## the transition state of the gas-phase protolysis ReCl5 + (CH3)2NNH2 → Re(CH3N(CH3)NH)Cl4 + HCl, triplet path
ωB97X-D3(BJ) results
interatomic distance R(Re-Cl) of the cleaving bond: 2.59 Å
Mayer bond index of the breaking Re···Cl bond: 0.50
interatomic distance R(H-N) of the cleaving bond: 1.36 Å
Mayer bond index of the breaking H···N bond: 0.29
Re···N separation in the nascent bond: 2.07 Å
Mayer bond order (MBO) of the Re–N bond being formed: 1.29

## protolysis reaction ReCl5(g) + HN(CH3)2(g) → Re(N(CH3)2)Cl4(g) + HCl(g)
ωB97X-D3(BJ) results
length of the first reactant's rhenium–chlorine bond undergoing reaction: 2.29 Å
Mayer bond order of the reacting Re-Cl bond in the first reactant: 1.04
Hirshfeld atomic charge on rhenium in reactant 1: 0.46 e
second reactant's reacting H–N bond length: 1.01 Å
Mayer bond order of the reacting H-N bond in the second reactant: 0.98